First-principles data

With DFT-LDA, we obtain for α-Ta2C (space group P-3m1) an average DOS within approximately ±0.2 eV of the Fermi level of 0.242 states/eV per atom and an average electron speed at the Fermi level of 4.301 10⁵ m/s.

Calculations on ZrHf2S (space group Cmcm) with BEEF-vdW yield an average DOS within approximately ±0.2 eV of the Fermi level of 0.594 states/eV per atom.